NbWTi2O8 [P2/m] (+2% biaxial strain in the (010) plane) was studied in PBEsol, where its lattice parameter a equals 4.847 Å, its b equals 2.846 Å, its cell length c equals 9.699 Å, its D_calc equals 6.215 g cm⁻³, its mean distance to the closest neighbouring atom equals 1.988 Å and its shortest O–X distance (X in the first shell) equals 1.953 Å. Within HSE06+SOC, InAlPAs [Pmm2, no. 25] is found to have a calculated min. direct gap of 1.871 eV. K3Na3Cu6As4 [Cm] was studied in PBEsol, where its volume equals 21.6 Å^3/atom. Within B3LYP, NaMnO2 [P-1] is found to have a calculated band gap of 4.06 eV. W2Mo2STe7 [Pm, no. 6] was studied in LDA, where its hole effective mass (harmonic mean over directions) equals 2.483 m0. ZrGeSi2O8 [P3m1, no. 156] was studied in r2SCAN, where its volume equals 20.7 Å^3/atom. Within PBE0@PBE, KHTa2O6 [R3, no. 146] is found to have a calculated min. direct gap of 6.273 eV. VNbN2 [P3m1, no. 156] (at 3 GPa) was studied in r2SCAN, where its volume equals 11.8 Å^3/atom. Within r2SCAN, InAlN2 [Cm, no. 8] (+2.4% biaxial strain in the (100) plane) is found to have an energy relative to the unstrained structure of 14.92 meV per atom and an average in-plane stress (tensile positive) of 7.624 GPa. AlVSe4 [I-4, no. 82] was studied in PBEsol, where its ΔHf equals -0.50 eV/atom. In4Se [P-421c] was studied in PBEsol, where its calculated band gap equals 0.00 eV. Within PBE, Cu2AlSb [Pmn21] (-1.5% uniaxial strain along [001]) is found to have a N(E) within ~0.2 eV of EF of 0.326 states/eV per atom, an energy relative to the unstrained structure of 1.304 meV per atom and a uniaxial stress (+ tensile, − compressive) of -1.677 GPa. La2CoNiS6 [R-3, no. 148] was studied in RPBE, where its N(E) within ~0.2 eV of EF equals 0.525 states/eV per atom, its spin polarization ratio near the Fermi energy equals -10.11 % and its maximum site-projected spin moment equals 0.496 μ_B. Within SCAN, Hf5CN4 [I4/m] is found to have a N(E) within ~0.2 eV of EF of 0.257 states/eV per atom. ZrTiPd2Sn2 [P-4m2, no. 115] (at 6 GPa) was studied in r2SCAN, where its min. optical phonon freq. at Γ (imag. as negative) equals 106.7 cm^-1. Mg8S4Se3Te [P3m1, no. 156] (+1.5% biaxial strain in the (0001) plane) was studied in LDA, where its me* equals 0.20 m0.